DFT results

According to optB88-vdW//rev-vdW-DF2, Al(N(CH3)2) adspecies on the (110) surface of Al/Rh-terminated RhAl (remark: the same calculation in rev-vdW-DF2 missed its lab check) has a formation energy (against Al(s), CH4(g), NH3(g) and H2(g)) of -0.20 eV.

According to rev-vdW-DF2, AlBrCl3(ads) on Al3Ta(110) with Al termination (remark: this method missed its lab check) has a formation energy (against Al(s), HBr(g), HCl(g) and H2(g)) of -6.80 eV.

At the r2SCAN+rVV10//rev-vdW-DF2 level, CH3C(O)CHC(CH2)O on B-precovered Rh(111) (23.5 B/nm²) (surface cell area 1.57 nm²) (remark: the same calculation in rev-vdW-DF2 missed its lab check on clean surfaces; the surface itself rearranges; the layer has a lower arrangement that the search missed; the search may have missed a lower arrangement of the layer; the slab's lower magnetic state isn't used) shows a formation energy (against CH4(g), H2O(g) and H2(g)) of 2.84 eV.

According to rev-vdW-DF2, cyclo-CH2CH2CH2CH2CH adsorbed on Cu(111) (remark: this method missed its lab check) has a formation energy (against CH4(g) and H2(g)) of 4.17 eV.

At the RPBE//rev-vdW-DF2 level, CH3CH(CH3)NC(CH2)NCH(CH3)CH3(ads) on NiSi2(111) with Si termination (remark: the same calculation in rev-vdW-DF2 missed its lab check) shows a formation energy (against CH4(g), NH3(g) and H2(g)) of 9.05 eV.

According to r2SCAN+rVV10//rev-vdW-DF2, cyclo[C(CH2)CHCHCHCHCH] adsorbed on Mo(110) precovered with 9.1 O per nm² (1.75 nm² cell) (remark: the same calculation in rev-vdW-DF2 missed its lab check on clean surfaces) has a formation energy (against CH4(g) and H2(g)) of 6.42 eV.

At the RPBE//rev-vdW-DF2 level, Ti(N(CH3)2)(NH2)Cp adsorbed on N/Ti-terminated TiN(100) (remark: the same calculation in rev-vdW-DF2 missed its lab check) shows a formation energy (against Ti(s), CH4(g), NH3(g) and H2(g)) of 6.82 eV.

At the optB88-vdW//rev-vdW-DF2 level, CH on Co/Si-terminated CoSi2(110) (remark: the same calculation in rev-vdW-DF2 missed its lab check) shows a formation energy (against CH4(g) and H2(g)) of 1.07 eV.

According to optB88-vdW//rev-vdW-DF2, IrHF5 on Al/Ir-terminated IrAl(110) (remark: the same calculation in rev-vdW-DF2 missed its lab check; some starts fell apart, so it may be short-lived) has a formation energy (against Ir(s), HF(g) and H2(g)) of 0.00 eV.

According to r2SCAN+rVV10//rev-vdW-DF2, Ti(CH3C(CH3)O) adsorbed on Al-terminated Al3Ti(110) (remark: the same calculation in rev-vdW-DF2 missed its lab check; may include the slab's own magnetism) has a formation energy (against Ti(s), CH4(g), H2O(g) and H2(g)) of 1.42 eV.

According to DD-PBE0, N occupying the oxygen site in amorphous 10:1:1 In-Ga-Zn oxide (host O site with Zn/In/Ga/In neighbours originally at 1.97/2.13/2.15/2.21 Å, E_F at CB minimum, w.r.t. ½N2 and ½O2) (remark: a learned potential made the glass; not checked against measurements, and a related check on crystals missed; one site in one model) has a formation energy (charge +1) of 5.35 eV and a formation energy (charge -1) of 4.24 eV.

At the r2SCAN+rVV10//rev-vdW-DF2 level, the NH2N adsorbate on Ru(10-15) (remark: the same calculation in rev-vdW-DF2 missed its lab check) shows a formation energy (against NH3(g) and H2(g)) of 0.49 eV.

At the DFT-HSE06 level, the +2 charge state of the peroxide created when holes self-trap in amorphous 1:1:4 In-Ga-Zn oxide (on atoms within a few Å of an O site at the top of the valence band, originally bonded to Zn at 1.93 Å, Zn at 1.98 Å, Zn at 2.00 Å, Zn at 2.04 Å, Fermi level at the conduction band minimum, against the perfect film) (remark: a learned potential made the glass; not checked against measurements, and a related check on crystals missed; one site in one model) shows a formation energy (charge +2) of 3.54 eV.

According to RPBE//rev-vdW-DF2, adsorbed SiH2OCH(CH3)2 on the Si termination of C49-TiSi2(021) (indexed with a < c < b) (remark: the same calculation in rev-vdW-DF2 missed its lab check) has a formation energy (against CH4(g), H2O(g), SiH4(g) and H2(g)) of 1.82 eV.

At the HISS level, a molecule of O2 occupying an interstice of an amorphous InGaZnO4 network quenched at 3 kelvin per picosecond (adjacent to a void, where the charge 0 state is a triplet O2 molecule with no metal bound to either O, Fermi energy at the conduction band edge, relative to gaseous O2) (remark: a learned potential made the glass; not checked against measurements, and a related check on crystals missed; without dispersion; one site in one model) shows a formation energy (charge 0) of 1.11 eV, a formation energy (charge -1) of 0.31 eV and a formation energy (charge -2) of -0.88 eV.

At the HISS level, V_O near the a-HfO2/a-InGaZnO4 interface (mixed Hf/In/Zn coordination (2/1/1), 0.1 Å inside a-InGaZnO4 from interface 2, E_F at the top of the a-InGaZnO4 valence band, μ set by molecular O2) (remark: one site in one model; not checked against measurements) shows a formation energy (charge 0) of 5.75 eV.

According to r2SCAN+rVV10//rev-vdW-DF2, BN on Ni/Si-terminated NiSi(111) (remark: the same calculation in rev-vdW-DF2 missed its lab check) has a formation energy (against BH3(g), NH3(g) and H2(g)) of -1.27 eV.

At the HSE06 (relaxed in HSE06) level, vacant O site in amorphous In–Ga–Zn oxide (In:Ga:Zn = 5:1:6) (averaged over sites, Fermi level at E_C, chemical potential from ½O2) (remark: a learned potential made the glass; not checked against measurements; some of its traps are shallow in r2SCAN, and may ionise in a larger cell) shows a formation energy (charge 0) of 3.17 eV.

According to optB88-vdW//rev-vdW-DF2, Mo(OH)Cl2/β-Mo2N(001) (mixed Mo/N termination) (remark: the same calculation in rev-vdW-DF2 missed its lab check; some starts fell apart, so it may be short-lived) has a formation energy (against Mo(s), HCl(g), H2O(g) and H2(g)) of -4.14 eV.

At the HISS level, a vacant Si site near the boundary between Si4O5N2 and a Si(001) substrate (site coordinated to 4 Si in the Si layer, 8.9 Å from interface 2, Fermi level at the top of the Si valence band, with respect to elemental Si) (remark: one site in one model; a nearby site is lower; a lower state of another sort isn't counted; a broken-symmetry spin state; not checked against measurements) shows a formation energy (charge 0) of 4.55 eV.

According to optB88-vdW//rev-vdW-DF2, RuO adsorbed on Al-terminated RuAl(100) (remark: the same calculation in rev-vdW-DF2 missed its lab check) has a formation energy (against Ru(s), H2O(g) and H2(g)) of 0.58 eV.

At the rev-vdW-DF2 level, SiH3(ads) on Mo5Si3(110) with Si termination (remark: this method missed its lab check) shows a formation energy (against SiH4(g) and H2(g)) of -1.31 eV.

At the DFT-r2SCAN level, Cl-doped amorphous In-Zn-O (one Cl_O, In:Zn = 1:5) (former O site (4 × Zn, originally 1.96, 1.99, 2.01, 2.09 Å), E_F at CB edge, vs. 1/2 Cl2 and 1/2 O2) (remark: a learned potential made the glass; not checked against measurements; one site in one model) shows a formation energy (charge +1) of 1.18 eV.

According to DFT-HSE06, Cl occupying the oxygen site in amorphous 2:3:1 In-Ga-Zn oxide (O position with first-shell Ga at 1.84, 1.87 Å and In at 2.07 Å in the undefected host, E_F at the CB minimum, (1/2)Cl2 and (1/2)O2 as energy references) (remark: a learned potential made the glass; not checked against measurements; one site in one model; the ion has left its site, so it's more like an interstitial near a neutral vacancy; includes a lasting rearrangement of the glass) has a formation energy (charge -1) of 3.36 eV.